DD-r²SCAN run on 3C-SiC (F4̄3m, #216), oxygen–oxygen complex (O_C–O_C), lowest formation energy configuration for each q (remark: not checked against measurements) finished: lowest principal value of the elastic dipole (positive if it expands the crystal) (charge +2, Fermi level at the valence band top) = -17.6 eV, middle principal value of the elastic dipole (positive if it expands the crystal) (charge +2, Fermi level at the valence band top) = -6.0 eV, highest principal value of the elastic dipole (positive if it expands the crystal) (charge +2, Fermi level at the valence band top) = 27.7 eV
DFT-r2SCAN run on C (Fd-3m), interstitial F, in the lowest form on its migration path (remark: this method missed its lab check) finished: lowest principal value of the elastic dipole (positive if it expands the crystal) (charge +1, Fermi level at the valence band top) = 9.0 eV, middle principal value of the elastic dipole (positive if it expands the crystal) (charge +1, Fermi level at the valence band top) = 11.4 eV, highest principal value of the elastic dipole (positive if it expands the crystal) (charge +1, Fermi level at the valence band top) = 69.0 eV
DD-r²SCAN run on wurtzite AlN (P63mc), Y on Al's site next to a vacancy of Al, in its lowest form at each charge (remark: not checked against measurements) finished: lowest principal value of the elastic dipole (positive if it expands the crystal) (charge -3, Fermi level at the valence band top) = -10.3 eV, middle principal value of the elastic dipole (positive if it expands the crystal) (charge -3, Fermi level at the valence band top) = 43.3 eV, highest principal value of the elastic dipole (positive if it expands the crystal) (charge -3, Fermi level at the valence band top) = 45.0 eV
DD-r²SCAN run on c-Si, iridium on a lattice site (Ir_Si), lowest formation energy configuration for each q finished: lowest principal value of the elastic dipole (positive if it expands the crystal) (charge 0) = -4.2 eV, middle principal value of the elastic dipole (positive if it expands the crystal) (charge 0) = -4.2 eV, highest principal value of the elastic dipole (positive if it expands the crystal) (charge 0) = 3.3 eV
DD-r²SCAN run on InGaZnO4 (P2/m), Si on Ga's site next to a vacancy of Ga, with its cations ordered, in its lowest form at each charge (remark: not checked against measurements) finished: lowest principal value of the elastic dipole (positive if it expands the crystal) (charge -2, Fermi level at the valence band top) = -3.7 eV, middle principal value of the elastic dipole (positive if it expands the crystal) (charge -2, Fermi level at the valence band top) = 3.0 eV, highest principal value of the elastic dipole (positive if it expands the crystal) (charge -2, Fermi level at the valence band top) = 8.4 eV
DD-r²SCAN run on wurtzite GaN, boron–phosphorus complex (B_Ga–P_N), lowest formation energy configuration for each q (remark: not checked against measurements) finished: lowest principal value of the elastic dipole (positive if it expands the crystal) (charge 0) = -0.5 eV, middle principal value of the elastic dipole (positive if it expands the crystal) (charge 0) = 0.9 eV, highest principal value of the elastic dipole (positive if it expands the crystal) (charge 0) = 5.7 eV
RPBE run on L12 Al₃Sc (Pm3̄m, #221), substitutional zinc impurity at the aluminum site (Zn_Al) (remark: not checked against measurements) finished: lowest principal value of the elastic dipole (positive if it expands the crystal) = -0.6 eV, middle principal value of the elastic dipole (positive if it expands the crystal) = -0.2 eV, highest principal value of the elastic dipole (positive if it expands the crystal) = -0.2 eV
DFT-PBEsol run on epsilon-CoSi, cobalt antisite on the silicon site (Co_Si) (remark: not checked against measurements) finished: lowest principal value of the elastic dipole (positive if it expands the crystal) = -0.1 eV, middle principal value of the elastic dipole (positive if it expands the crystal) = -0.1 eV, highest principal value of the elastic dipole (positive if it expands the crystal) = 5.3 eV
DD-r²SCAN run on alpha-Al₂O₃ (R3̄c, #167), substitutional mercury impurity at the aluminum site (Hg_Al), lowest formation energy configuration for each q (remark: not checked against measurements) finished: lowest principal value of the elastic dipole (positive if it expands the crystal) (charge -1, Fermi level at the valence band top) = 12.6 eV, middle principal value of the elastic dipole (positive if it expands the crystal) (charge -1, Fermi level at the valence band top) = 30.6 eV, highest principal value of the elastic dipole (positive if it expands the crystal) (charge -1, Fermi level at the valence band top) = 30.6 eV
DFT-r2SCAN run on HfZrO4 (Pc), interstitial W, an ordered alloy, in the lowest form on its migration path (remark: a rival form or path lies close; not checked against measurements) finished: lowest principal value of the elastic dipole (positive if it expands the crystal) (charge +2, Fermi level at the valence band top) = 15.0 eV, middle principal value of the elastic dipole (positive if it expands the crystal) (charge +2, Fermi level at the valence band top) = 23.8 eV, highest principal value of the elastic dipole (positive if it expands the crystal) (charge +2, Fermi level at the valence band top) = 28.6 eV
DFT-r2SCAN run on zinc-blende Si₀.₅Ge₀.₅, substitutional iridium impurity at the silicon site (Ir_Si), ordered alloy, ground-state structure in each charge state (remark: the same atoms are lower as another defect; the spin is unsure; not checked against measurements) finished: lowest principal value of the elastic dipole (positive if it expands the crystal) (charge -1, Fermi level at the valence band top) = -5.8 eV, middle principal value of the elastic dipole (positive if it expands the crystal) (charge -1, Fermi level at the valence band top) = -4.8 eV, highest principal value of the elastic dipole (positive if it expands the crystal) (charge -1, Fermi level at the valence band top) = 9.8 eV
DFT-r2SCAN run on C54 TiSi₂ (Fddd, #70), gold–vacancy complex (Au_Ti–v_Ti), lowest-energy state along the hop path (remark: a rival form or path lies close; not checked against measurements) finished: lowest principal value of the elastic dipole (positive if it expands the crystal) = -5.9 eV, middle principal value of the elastic dipole (positive if it expands the crystal) = -0.5 eV, highest principal value of the elastic dipole (positive if it expands the crystal) = 5.3 eV
DFT-r2SCAN run on bcc W, tin–vacancy pair (Sn_W–v_W), lowest-energy state along the hop path (remark: the same calculation in PBEsol missed its lab check) finished: lowest principal value of the elastic dipole (positive if it expands the crystal) = -9.7 eV, middle principal value of the elastic dipole (positive if it expands the crystal) = -1.6 eV, highest principal value of the elastic dipole (positive if it expands the crystal) = -1.6 eV
DD-r²SCAN run on beta-Ga2O3 (C2/m), F on O's site next to a vacancy of Ga, in its lowest form at each charge (remark: the supercell may bias an open shell's anisotropy; not checked against measurements) finished: lowest principal value of the elastic dipole (positive if it expands the crystal) (charge -1, Fermi level at the valence band top) = -12.6 eV, middle principal value of the elastic dipole (positive if it expands the crystal) (charge -1, Fermi level at the valence band top) = -3.6 eV, highest principal value of the elastic dipole (positive if it expands the crystal) (charge -1, Fermi level at the valence band top) = 3.1 eV
DFT-r2SCAN run on alpha-quartz SiO₂, substitutional platinum impurity at the silicon site (Pt_Si), lowest formation energy configuration for each q (remark: the supercell may bias an open shell's anisotropy; not checked against measurements) finished: lowest principal value of the elastic dipole (positive if it expands the crystal) (charge 0) = 1.7 eV, middle principal value of the elastic dipole (positive if it expands the crystal) (charge 0) = 4.2 eV, highest principal value of the elastic dipole (positive if it expands the crystal) (charge 0) = 13.7 eV
DFT-HSE06 run on zircon-type HfSiO₄, boron–hydrogen complex (B_Si–Hᵢ), lowest formation energy configuration for each q (remark: not checked against measurements) finished: lowest principal value of the elastic dipole (positive if it expands the crystal) (charge 0) = -9.7 eV, middle principal value of the elastic dipole (positive if it expands the crystal) (charge 0) = -6.1 eV, highest principal value of the elastic dipole (positive if it expands the crystal) (charge 0) = 3.7 eV
DD-r²SCAN run on HfO₂ (Pca2₁, #29), substitutional lutetium impurity at the hafnium site (Lu_Hf), lowest formation energy configuration for each q (remark: not checked against measurements) finished: lowest principal value of the elastic dipole (positive if it expands the crystal) (charge -1, Fermi level at the valence band top) = 5.3 eV, middle principal value of the elastic dipole (positive if it expands the crystal) (charge -1, Fermi level at the valence band top) = 8.1 eV, highest principal value of the elastic dipole (positive if it expands the crystal) (charge -1, Fermi level at the valence band top) = 10.8 eV
DFT-HSE06 run on rutile GeO₂ (P4₂/mnm, #136), fluorine–vacancy complex (F_O–v_O), lowest formation energy configuration for each q (remark: the supercell may bias an open shell's anisotropy; not checked against measurements) finished: lowest principal value of the elastic dipole (positive if it expands the crystal) (charge 0) = 7.3 eV, middle principal value of the elastic dipole (positive if it expands the crystal) (charge 0) = 15.4 eV, highest principal value of the elastic dipole (positive if it expands the crystal) (charge 0) = 17.2 eV
DFT-r2SCAN run on ZrSiO4 (I41/amd), F on O's site, in its lowest form at each charge (remark: not checked against measurements) finished: lowest principal value of the elastic dipole (positive if it expands the crystal) (charge +1, Fermi level at the valence band top) = -1.1 eV, middle principal value of the elastic dipole (positive if it expands the crystal) (charge +1, Fermi level at the valence band top) = 1.0 eV, highest principal value of the elastic dipole (positive if it expands the crystal) (charge +1, Fermi level at the valence band top) = 4.6 eV
DFT-HSE06 run on c-In₂O₃, substitutional chromium impurity at the indium site (Cr_In), lowest formation energy configuration for each q (remark: the supercell may bias an open shell's anisotropy; not checked against measurements) finished: lowest principal value of the elastic dipole (positive if it expands the crystal) (charge +2, Fermi level at the valence band top) = -8.3 eV, middle principal value of the elastic dipole (positive if it expands the crystal) (charge +2, Fermi level at the valence band top) = -7.7 eV, highest principal value of the elastic dipole (positive if it expands the crystal) (charge +2, Fermi level at the valence band top) = -5.4 eV
DFT-r2SCAN run on β-Si3N4 (P63/m), P on N's site next to a vacancy of N, in the lowest form on its migration path (remark: a rival form or path lies close; not checked against measurements) finished: lowest principal value of the elastic dipole (positive if it expands the crystal) (charge +1, Fermi level at the valence band top) = -3.1 eV, middle principal value of the elastic dipole (positive if it expands the crystal) (charge +1, Fermi level at the valence band top) = 16.3 eV, highest principal value of the elastic dipole (positive if it expands the crystal) (charge +1, Fermi level at the valence band top) = 27.9 eV
DD-r²SCAN run on monoclinic ZrO₂ (P2₁/c, #14), fluorine–nitrogen complex (F_O–N_O), lowest formation energy configuration for each q (remark: not checked against measurements) finished: lowest principal value of the elastic dipole (positive if it expands the crystal) (charge 0) = 0.2 eV, middle principal value of the elastic dipole (positive if it expands the crystal) (charge 0) = 2.1 eV, highest principal value of the elastic dipole (positive if it expands the crystal) (charge 0) = 5.4 eV
DFT-HSE06 run on wurtzite ZnO (P63mc), N on O's site next to N on O's site, in its lowest form at each charge (remark: the pair may not be bound; not checked against measurements) finished: lowest principal value of the elastic dipole (positive if it expands the crystal) (charge -2, Fermi level at the valence band top) = 1.6 eV, middle principal value of the elastic dipole (positive if it expands the crystal) (charge -2, Fermi level at the valence band top) = 2.4 eV, highest principal value of the elastic dipole (positive if it expands the crystal) (charge -2, Fermi level at the valence band top) = 3.2 eV
DD-r²SCAN run on Si2N2O (Cmc21), C on N's site, in its lowest form at each charge (remark: the supercell may bias an open shell's anisotropy; not checked against measurements) finished: lowest principal value of the elastic dipole (positive if it expands the crystal) (charge 0) = 2.2 eV, middle principal value of the elastic dipole (positive if it expands the crystal) (charge 0) = 4.8 eV, highest principal value of the elastic dipole (positive if it expands the crystal) (charge 0) = 6.6 eV
DFT-HSE06 run on hexagonal La₂O₃ (P3̄m1, #164), carbon interstitial defect (Cᵢ), lowest-energy state along the hop path (remark: a rival form or path lies close; not checked against measurements) finished: lowest principal value of the elastic dipole (positive if it expands the crystal) (charge -2, Fermi level at the valence band top) = 12.2 eV, middle principal value of the elastic dipole (positive if it expands the crystal) (charge -2, Fermi level at the valence band top) = 19.8 eV, highest principal value of the elastic dipole (positive if it expands the crystal) (charge -2, Fermi level at the valence band top) = 19.8 eV
DFT-HSE06 run on ZB InP, titanium–vacancy complex (Ti_In–v_In), lowest-energy state along the hop path (remark: the same calculation in r2SCAN missed its lab check) finished: lowest principal value of the elastic dipole (positive if it expands the crystal) (charge -2, Fermi level at the valence band top) = -11.2 eV, middle principal value of the elastic dipole (positive if it expands the crystal) (charge -2, Fermi level at the valence band top) = -10.3 eV, highest principal value of the elastic dipole (positive if it expands the crystal) (charge -2, Fermi level at the valence band top) = -10.2 eV
DFT-PBEsol run on bromellite (BeO), hydrogen interstitial defect (Hᵢ), lowest-energy state along the hop path (remark: a rival form or path lies close; not checked against measurements) finished: lowest principal value of the elastic dipole (positive if it expands the crystal) (charge +1, Fermi level at the valence band top) = 3.1 eV, middle principal value of the elastic dipole (positive if it expands the crystal) (charge +1, Fermi level at the valence band top) = 3.1 eV, highest principal value of the elastic dipole (positive if it expands the crystal) (charge +1, Fermi level at the valence band top) = 12.7 eV